When Si (Fd-3m) (in hydrostatic tension) is calculated with r²SCAN, the shortest Si-Si distance (among the unstrained crystal's neighbours, at the highest stress) is 2.69 Å and the longest Si-Si distance (among the unstrained crystal's neighbours, at the highest stress) is 2.69 Å.